r2SCAN meta-GGA run on TaOsRb₂O₆ [Fm3̄m] finished: Fermi-level spin polarization magnitude = 0.0 %
r2SCAN meta-GGA run on Co₄LuB₄ [P4₂/nmc] finished: Fermi-level spin polarization magnitude = 40 %
r2SCAN meta-GGA run on ZnMn₃C [Pm3̄m] finished: Fermi-level spin polarization magnitude = 13 %
r2SCAN meta-GGA run on Fe₂CeSi₂ [I4/mmm] finished: Fermi-level spin polarization magnitude = 49 %
r2SCAN meta-GGA run on AgGdGe [P6̄2m] finished: Fermi-level spin polarization magnitude = 13 %
r2SCAN meta-GGA run on CoMnGe [Pnma] finished: Fermi-level spin polarization magnitude = 85 %
r2SCAN meta-GGA run on CeNiC2 [Amm2] finished: Fermi-level spin polarization magnitude = 0.0 %
r2SCAN meta-GGA run on NiLiO₂ [P1̄] finished: Fermi-level spin polarization magnitude = 100 %
r2SCAN meta-GGA run on IrCeGe [Pnma] finished: Fermi-level spin polarization magnitude = 51 %
r2SCAN meta-GGA run on UAsS [P4/nmm] (remark: the magnetic order is undecided) finished: Fermi-level spin polarization magnitude = 73 %
r2SCAN meta-GGA run on Fe₃Ge₈Te₈ [Cm] finished: Fermi-level spin polarization magnitude = 11 %
r2SCAN meta-GGA run on Nb₃MnO₆ [Immm] finished: Fermi-level spin polarization magnitude = 65 %
r2SCAN meta-GGA run on IrCeSi [P2₁3] (remark: the magnetic order is undecided) finished: Fermi-level spin polarization magnitude = 62 %